With r²SCAN+rVV10, we obtain for dicarbonyl(cyclopentadienyl)cobalt adsorbed on a full inhibitor layer of bis(dimethylamino)dimethylsilane (bound by SiMe2(NMe2)2 + H* → SiC4H12N* + C2H7N; 2.1 per nm²) on amorphous SiO₂ with 4.1×10¹⁴ OH/cm² (1.45 nm² supercell) (remark: not checked against measurements; one patch of a glass that a learned potential made; the slab has a lower form) a molecular adsorption energy (negative if bound) of -0.66 eV.